Simulation summary

DFT-PBEsol gives InGaMgO4 (R3m) (-1.5% biaxial strain in the (0001) plane) a static k value of 9.7.
DFT (r2SCAN) predicts that BaSc2HfO6 (R32) (remark: doubtful) has an orientationally averaged effective hole mass (harmonic average) of 0.997 m₀.